Computed values

[GGA-PBEsol] TiIrRu2Si4 (Pm, No. 6): average first-shell bond length around the Ru site = 2.608 angstrom